compound & symmetry & system & functional & remark & result \\
\hline
Cd$_3$STe$_2$ & Cm & -1.2% biaxial strain in the (001) plane & Stillinger-Weber (force field) & - & strain energy 2.522 meV/atom; mean biaxial stress (tension positive) -1.105 GPa \\
TaNbV$_2$O$_{10}$ & P4 & +2.4% uniaxial strain along [001], other dimensions held & SevenNet-0 (machine-learned potential) & - & strain energy 2.457 meV/atom; uniaxial normal stress (compression negative) 2.171 GPa \\
tetragonal BaTiO$_3$ & P4mm & +2.4% biaxial strain in the (110) plane, other dimensions held & PET-OMAD-S (machine-learned potential) & - & strain energy 12.85 meV/atom; mean biaxial stress (tension positive) 6.322 GPa \\
Ga2NP & P3m1 & +2% biaxial strain in the (0001) plane & PET-OMAD-S (machine-learned potential) & - & strain energy 8.057 meV/atom; mean biaxial stress (tension positive) 4.119 GPa \\
Hf$_2$NbN$_3$ & P-3m1 & +4.5% uniaxial strain along [0001] & DFT (PBE) & doubtful & strain energy 21.77 meV/atom \\
ScAlN$_2$ & P4/mmm & +1.6% biaxial strain in the (110) plane, other dimensions held & DFT (PBE) & - & strain energy 7.501 meV/atom; mean biaxial stress (tension positive) 7.325 GPa \\
K$_3$RbSeTe$_4$ & Imm2 & -1% biaxial strain in the (001) plane & PET-OMat-S (machine-learned potential) & - & strain energy 0.695 meV/atom; mean biaxial stress (tension positive) -0.261 GPa \\
alpha-Si3N4 & P31c & -1.5% biaxial strain in the (0001) plane & PET-OMAD-S (machine-learned potential) & - & strain energy 6.721 meV/atom; mean biaxial stress (tension positive) -6.931 GPa \\
Zn$_3$SSe$_2$ & P3m1 & +1% uniaxial strain along [1-100], other dimensions held & Stillinger-Weber (force field) & - & strain energy 0.781 meV/atom; uniaxial normal stress (compression negative) 1.147 GPa \\
Hf$_3$NbN$_4$ & R-3m & -1% biaxial strain in the (0001) plane & DFT (PBE) & - & strain energy 3.400 meV/atom; mean biaxial stress (tension positive) -4.595 GPa \\
Si$_7$C$_3$ & R3m & +0.75% biaxial strain in the (0001) plane & DFT (PBE) & doubtful & strain energy 0.945 meV/atom \\
ferroelectric orthorhombic HfO$_2$ & - & +1% uniaxial strain along [100] & PET-OMAD-S (machine-learned potential) & - & strain energy 1.065 meV/atom; uniaxial normal stress (compression negative) 3.119 GPa \\
Mn2Fe2CoNi3 & P4mm & -1.5% biaxial strain in the (001) plane & MEAM (force field) & - & strain energy 4.395 meV/atom; mean biaxial stress (tension positive) -4.198 GPa \\
In$_5$Al$_3$N$_4$P$_4$ & P3m1 & +3% biaxial strain in the (0001) plane, other dimensions held & DFT (PBE) & - & strain energy 19.02 meV/atom; mean biaxial stress (tension positive) 5.213 GPa \\
Ge$_2$SSe & - & 2D slab, -2.4% biaxial strain in its plane & PET-OMat-S (machine-learned potential) & - & strain energy 7.679 meV/atom; average in-plane stress (tensile positive) -1.313 N/m \\
Sn5SSe2Te2 & Imm2 & +1% biaxial strain in the (100) plane & DFT (PBE) & - & strain energy 1.199 meV/atom; mean biaxial stress (tension positive) 0.623 GPa \\
MgZn$_2$S$_3$ & Cc & +3.6% shear strain between [001] and [010] & SevenNet-l3i5 (machine-learned potential) & - & strain energy 2.486 meV/atom; shearing stress (τ) 1.045 GPa \\
KNbO$_3$ & P4mm & +1% uniaxial strain along [100] & DFT (PBEsol) & - & strain energy 1.195 meV/atom; uniaxial normal stress (compression negative) 3.310 GPa \\
HfZr$_2$S$_5$Se & P3m1 & +4.5% shear strain between [1-100] and [11-20] & PBE+D3(BJ) & - & strain energy 7.707 meV/atom; shearing stress (τ) 2.473 GPa \\
Ga4P3Sb & Amm2 & +1% uniaxial strain along [100] & RPBE & - & strain energy 0.751 meV/atom; uniaxial normal stress (compression negative) 0.967 GPa \\
In$_5$P$_3$As$_2$ & I-4m2 & -0.5% uniaxial strain along [100] & MACE-MPA-0 (machine-learned potential) & - & strain energy 0.155 meV/atom; uniaxial normal stress (compression negative) -0.359 GPa \\
CrI2 & P21 & +4.5% biaxial strain in the (010) plane & PET-OMat-S+D3(BJ) (machine-learned potential) & - & strain energy 21.23 meV/atom; mean biaxial stress (tension positive) 2.262 GPa \\
K$_4$SnS$_4$ & P-43m & -1.5% biaxial strain in the (001) plane & DFT (PBE) & - & strain energy 1.646 meV/atom; mean biaxial stress (tension positive) -0.534 GPa \\
W$_3$MoTeSe$_7$ & Pm & +1.5% biaxial strain in the (001) plane & GFN1-xTB (tight binding) & doubtful: it relaxed to a cell whose proportions differ from the given one's by over 8% & strain energy 4.724 meV/atom; mean biaxial stress (tension positive) 2.438 GPa \\